## D019 Ti₃Sn
r2SCAN-L results
DOS near EF (about ±0.2 eV): 1.101 states/eV per atom

## Ta₂NiGe(010) surface (space group No. 11), 7.2 Å film
r2SCAN+rVV10 results
DOS near EF (about ±0.2 eV): 0.804 states/eV per atom

## HfNbPd (space group P4/nmm), (100) surface, 8.5 Å film
r2SCAN+D3(BJ)-ATM+SOC results
DOS near EF (about ±0.2 eV): 0.776 states/eV per atom

## TiTa₂Mo₆(101̄0) surface (space group No. 162), 13.3 Å film
HSE results
DOS near EF (about ±0.2 eV): 0.602 states/eV per atom

## Ba₃O₂(110) surface (space group No. 109), 5.5 Å film
GGA-PBEsol results
DOS near EF (about ±0.2 eV): 0.539 states/eV per atom

## WNi₃Zn₂(110) surface (space group No. 123), 7.5 Å film
vdW-DF-cx results
DOS near EF (about ±0.2 eV): 0.691 states/eV per atom

## Ta₂Nb₂CrN₅(110) surface (space group No. 107), 8.6 Å film
r²SCAN results
remark: not the ground state
DOS near EF (about ±0.2 eV): 0.269 states/eV per atom
spin polarization ratio near the Fermi energy: 4.87 %
largest on-site spin moment: 3.074 Bohr magnetons

## HfV₂SnS₈ (space group No. 6), two-dimensional (2D) nanosheet, 2 layers
rev-vdW-DF2 results
DOS near EF (about ±0.2 eV): 0.452 states/eV per atom
spin polarization ratio near the Fermi energy: 75.62 %
largest on-site spin moment: 1.035 Bohr magnetons

## AuBi(101̄0) surface (space group No. 194), 15.9 Å film
r²SCAN results
DOS near EF (about ±0.2 eV): 0.384 states/eV per atom

## SrPtGe₃ (space group No. 107)
r²SCAN results
DOS near EF (about ±0.2 eV): 0.319 states/eV per atom

## Nb₂AgF₁₂ (space group No. 2), two-dimensional (2D) nanosheet, 2 layers
r2SCAN-L results
DOS near EF (about ±0.2 eV): 0.376 states/eV per atom

## Nb2Ir2In (space group P4/mbm)
MGGAC results
DOS near EF (about ±0.2 eV): 0.504 states/eV per atom